Crystal  Case  Functional  Remark  Result
chlorine-terminated Si(110) surface  reaction GeH4(g) + Cl* → GeH3* + HCl(g) (exchange with a surface group; the two bonds swap partners) at a surface Si atom, 1.25 nm² surface cell  transition-state theory on HSE06-D3(BJ)//r2SCAN+rVV10  not checked against measurements; includes the strain of a crowded layer  log10 of the rate of crossing the barrier in s⁻¹ (from the gas at 1 Torr, per free site, 400 °C) -22.1; log10 of the rate of crossing the barrier in s⁻¹ (from the gas at 1 Torr, per free site, 600 °C) -16.4; log10 of the rate of crossing the barrier in s⁻¹ (from the gas at 1 Torr, per free site, 800 °C) -12.8; log10 of the rate of crossing the barrier in s⁻¹ (from the gas at 1 Torr, per free site, 1000 °C) -10.3; log10 of the rate constant of crossing the barrier in s⁻¹ (from the adsorbed state, 400 °C) -14.8
low-cristobalite SiO$_{2}$(101) with 4.9 single silanol groups per square nanometre  reaction O-Si(nPr)Cl2* + H → O-Si(nPr)Cl* + HCl (ligand's removal by a hydrogen atom; following O-H* + Si(nPr)Cl3 → O-Si(nPr)Cl2* + HCl; the grafted Si is bonded to one O of the surface), 1.63 nm² surface cell  transition-state theory on ωB97M-V//r2SCAN+rVV10 with a CCSD(T) cluster correction  not checked against measurements  log10 of the rate of crossing the barrier in s⁻¹ (from the gas at 1 Torr, per free site, 100 °C) -8.4; log10 of the rate of crossing the barrier in s⁻¹ (from the gas at 1 Torr, per free site, 200 °C) -5.4; log10 of the rate of crossing the barrier in s⁻¹ (from the gas at 1 Torr, per free site, 300 °C) -3.5; log10 of the rate of crossing the barrier in s⁻¹ (from the gas at 1 Torr, per free site, 400 °C) -2.2